Calculated properties

In$_{4}$Ga$_{2}$P$_{3}$Sb$_{3}$ (C2, #5) by PET-MAD-S 1.6 (machine-learned potential) => Debye temperature from elastic wave velocities 257.8 K